Computed values

nickel monosilicide (NiSi) in Pnma, no. 62, Ru diffusing by the vacancy mechanism, Ni-substitutional, in a pair with V_Ni, axes chosen so that c > a > b, rich limits at Δμi = 0 or zero vacancy formation energy, whichever is reached first, without other compounds by PBEsol on r²SCAN geometries (remark: the same calculation in r2SCAN missed its lab check; diffusion in real samples may be far faster) => activation energy for diffusion including vacancy formation in the nickel-rich limit 4.73 eV, activation energy for diffusion including vacancy formation in the silicon-rich limit 3.55 eV
amorphous Ga-Zn-O with Ga:Zn = 1:5, O atom (bonded to 1 Ga and 3 Zn; 3.00 Å from the defect) at interstitial H (charge -1; as H on metal; nearest metals Zn at 1.6 Å, Zn at 1.8 Å, Zn at 1.9 Å, Zn at 3.3 Å and Zn at 3.4 Å) by r²SCAN (remark: not checked against measurements; a learned potential made the glass; usually not the lowest form at this charge; without the cell's charged background, about 0.2 eV higher per unit of positive charge; with the core hole its sign may differ) => O 1s BE shift (initial state only) vs. mean O BE of the defect-free film 0.14 eV, defect-induced initial-state shift in the O 1s binding energy of the same atom -0.24 eV
H2O on a GaAs(110) slab terminated by one OH per top Ga atom and one H per top As atom, molecular adsorption, coverage 0.74 nm⁻² by r²SCAN+rVV10 (remark: the surface is metastable, as it has a lower form; at best metastable, as a reacted form is lower in r2SCAN+rVV10) => net Bader charge of the adsorbate -0.01 e, VL shift upon adsorption -0.17 eV
Cl-terminated Si(100)-(2×1) (one Cl per dimer atom), one impact of a neutral 50 eV Ar atom, incident at 55° from the normal, on a line that passes 1.76 Å from Cl 1.9 Å above the top and 0.50 Å from Cl 1.9 Å above the top, slab at 0 K, depths below the host's highest atom, negative above it by r²SCAN molecular dynamics (remark: one trajectory, not a mean) => Ek(slab) after 162.7 fs 11.36 eV, Ek(slab) after 414.7 fs 10.04 eV
gas-phase reaction Ir(C5Me5)(chd) → Ir(C5Me5) + chd, chd: 1,3-cyclohexadiene by a collision-limit estimate on r²SCAN-D4//PBE0-D3(BJ) (remark: not checked against measurements) => log₁₀ of the upper-bound high-pressure-limit rate coefficient in s⁻¹ at 200 °C -26.5, log₁₀ of the upper-bound high-pressure-limit rate coefficient in s⁻¹ at 300 °C -18.0, log₁₀ of the upper-bound high-pressure-limit rate coefficient in s⁻¹ at 400 °C -12.1
T-phase (P42/nmc) Hf0.5Zr0.5O2 (101) film with 2 layers of metal ions and vacuum on both sides, indexed on a 3.6 × 3.6 × 5.2 Å cell, Hf and Zr in alternate planes, in-plane lattice relaxed, with areas as cut, bare by HSE06 on r²SCAN+rVV10 geometries (remark: not checked against measurements; the film left that phase as it relaxed, and what it became depends on the search; the k-mesh can miss a band edge) => ionization energy averaged over both surfaces 8.49 eV, depth of the conduction band minimum below the vacuum level, averaged over both faces 2.69 eV, calculated Eg (counting any surface states) 5.8 eV
Al8Mo3 in C2/m, no. 12, 0.2 at% Al above stoichiometry, axes chosen so that β = 101° by PBEsol + transition-state theory with r²SCAN vibrations (remark: the same calculation in r2SCAN missed its lab check on diffusion in compounds; a lower path may exist) => -d ln D/d(1/kBT) at 300 °C, D being the net-transport (not tracer) diffusivity of Mo along b 3.96 eV, log₁₀(Db / cm² s⁻¹) for net Mo transport at 100 °C (non-tracer) -55.7, log₁₀(Db / cm² s⁻¹) for net Mo transport at 300 °C (non-tracer) -37.0, log₁₀(Db / cm² s⁻¹) for net Mo transport at 400 °C (non-tracer) -31.9
F_Se point defect in suspended monolayer 1T-SnSe2 by HSE06 (remark: such sites, shapes and spins missed their lab check) => net spin magnetic moment (q = +1) 0.0 μ_B, shortest F–Sn interatomic distance at charge +1 2.24 Å, net atomic charge of F from Bader analysis, charge state +1 -0.81 e, net spin magnetic moment (q = -1) 0.0 μ_B, shortest F–Sn interatomic distance at charge -1 2.25 Å, net atomic charge of F from Bader analysis, charge state -1 -0.82 e
Ga–Br pair (neutral atoms, isolated), lowest-energy electronic solution found, vs. two non-interacting atoms by scalar-relativistic LDA (remark: not checked against measurements) => interatomic potential energy U(r) at r = 1.2 Å 45.22 eV, interatomic potential energy U(r) at r = 1.3 Å 27.99 eV, interatomic potential energy U(r) at r = 1.4 Å 16.52 eV, interatomic potential energy U(r) at r = 1.5 Å 8.858 eV, interatomic potential energy U(r) at r = 1.6 Å 3.748 eV, interatomic potential energy U(r) at r = 1.8 Å -1.848 eV
Gd-substituted wurtzite Al0.83Sc0.17N (4.17% cation-site substitution), unstressed, disorder represented by a single Al38Sc8Gd2N48 quasirandom cell by LDA => static dielectric constant perpendicular to c at fixed strain 9.39, ε∥(0) for E ∥ c at fixed strain 11.80
surface reaction SiIN(CH3)2(ads) → SiN(CH3)2(ads) + I(ads) on C49-TiSi2(021) with Si termination (lattice parameters a < c < b) by RPBE//rev-vdW-DF2 (remark: not checked against measurements) => reaction energy with each species adsorbed separately -0.68 eV
a vacancy of O at the 180° domain wall on (100) in polar orthorhombic (Pca21) HfO2, with the tetragonal pattern kept and the polar layers in register, charge 0, defect at (0.25, 0.25, 0.25) of the non-polar parent's cell, 4-fold O site, one defect per 51 Å² of wall, wall moving with oxygen staying in its cation tetrahedron by r²SCAN+rVV10 (remark: not checked against measurements; the fixed cell favours places midway through a step; depends on the cell's width) => barrier to the wall stepping through the defect in the more favorable direction 0.271 eV, barrier to the wall stepping through the defect in the less favourable direction 0.308 eV, maximum cumulative energy rise as the domain wall passes the defect, easier direction 0.360 eV, overall DW propagation barrier across the defect site (harder direction) 0.408 eV
W(110) with 0.9×10¹⁴ Cl/cm² on its terrace, etch step *WCl4 + *Cl → WCl5(g) (the W is an adatom, and takes Cl from the terrace), lateral cell area of 1.13 nm² by RPBE//r²SCAN+rVV10 (remark: not checked against measurements; its electronic state is in doubt) => E_rxn to the adsorbed product (lowest-energy configuration found) 0.63 eV
the gas-phase dissociative electron attachment e⁻ + SnF(OH)3 → SnF(OH)2⁻ + OH by r²SCAN-D4//ωB97X-D3(BJ) (remark: not checked against measurements) => reaction threshold energy from thermochemistry at 0 K 0.34 eV
tungsten diselenide (WSe2) in P6_3/mmc, no. 194, (0001) slab, 2H polytype, 26.3 Å slab, relaxed in the 1×1 cell, cut between atomic planes 3.25 Å apart, with Se outermost on both sides, for the W atom 1.66 Å below the outermost atom by r²SCAN+rVV10 => outward displacement from the ideal bulk position 0.00 Å, in-plane displacement from the bulk position 0.00 Å, Bader effective charge Q 1.14 e, shortest W-Se interatomic distance 2.531 Å
dissociative ionization of gaseous SiCl3(SH) into SiCl2(SH) + Cl⁺ + 2 e⁻ by electron impact by PBE0-D3(BJ)//ωB97X-D3(BJ) (remark: not checked against measurements) => reaction threshold energy from thermochemistry at 0 K 17.48 eV
BAs in F-43m, shifted antiphase boundary on (110), repeated every 31 Å by r²SCAN (remark: not checked against measurements) => calculated narrowing of the energy gap Eg 0.192 eV, valence band maximum relative to that of the perfect crystal 0.111 eV, E_CBM − E_CBM(perfect crystal) -0.082 eV
gas-phase dissociation ZrCpBr3 → ZrCpBr2 + Br by B2GP-PLYP-D3(BJ)//ωB97X-D3(BJ) (remark: not checked against measurements) => bond dissociation energy D_0 4.18 eV
carbon (C) in Fd-3m, no. 227, B at a substitutional site, charge state -1, free-carrier scattering neglected, defect concentration 1 × 10²⁰ cm⁻³ by r²SCAN + T-matrix and Boltzmann transport (remark: this method missed its lab check on dopants that give free carriers) => mean phonon relaxation rate due to defect scattering at 4 THz 0.0055 ns⁻¹, mean phonon relaxation rate due to defect scattering at 6 THz 0.029 ns⁻¹, mean phonon relaxation rate due to defect scattering at 8 THz 0.094 ns⁻¹, mean phonon relaxation rate due to defect scattering at 12 THz 0.57 ns⁻¹, mean phonon relaxation rate due to defect scattering at 16 THz 3.7 ns⁻¹, mean phonon relaxation rate due to defect scattering at 24 THz 8.4 ns⁻¹
vapor-phase elimination of atomic Cl from GaCl2(NC4H8) to give GaCl(NC4H8), ligand: pyrrolidino by PBE0-D3(BJ)//ωB97X-D3(BJ) (remark: not checked against measurements) => bond dissociation energy D_0 4.30 eV
gallium antimonide (GaSb), Cu interstitial defect, each chemical potential set to the energy per atom of the pure element by rev-vdW-DF2 with HSE06 band edges (remark: an unsure finite-size correction; a lower state may be missing; not checked against measurements) => formation energy ΔEf with the Fermi level at the center of the bandgap 1.46 eV, energetically most favorable charge state, Fermi level halfway between VBM and CBM 1 e
amorphous InGaZnO4 (cooled at 3 K/ps), Ga atom (bonded to 4 O; 2.44 Å from the defect) at interstitial H (charge -1; as a hydroxyl; nearest metals Ga at 2.4 Å, Zn at 2.5 Å, Ga at 2.5 Å, Zn at 2.7 Å and Zn at 2.8 Å) by LAK on r²SCAN geometries (remark: such values missed their lab check; a learned potential made the glass; it may ionize in a larger cell; metals trap two of the electrons, and in HSE06 such forms are almost never as stable as charge +1; includes a lasting rearrangement of the glass) => ⁷¹Ga C_Q -21.8 MHz
gallium nitride (GaN), Ti_i diffusion, path: the lowest for long-range travel within one plane, charge +2 by PBEsol (remark: a change of spin could lower the barrier; the supercell may bias an open shell's anisotropy; not checked against measurements) => lowest principal component of the activation elastic dipole tensor, transition state minus the orientation average of the ground state (positive if the crystal expands) -1.1 eV, middle eigenvalue of ΔP = P_saddle − ⟨P_ground state⟩, with ⟨ ⟩ the average over orientations (positive for lattice expansion) 9.1 eV, largest principal value of the saddle-point elastic dipole tensor relative to the orientationally averaged ground-state dipole tensor (positive for lattice expansion) 16.4 eV
gaseous HfCp2(NH2)⁺, singlet, cation of: amidobis(cyclopentadienyl)hafnium by ωB97X-D3(BJ) => shortest Hf–C bond length (central atom to ligand) 2.458 Å, longest Hf–C distance from the central atom to a ligand 2.480 Å, interatomic distance d(Hf-N) 2.017 Å, Cg–Hf–Cg angle (Cg = Cp ring centroid) 139 °, Cnt–Hf–N angle (Cnt = cyclopentadienyl centroid) 110 °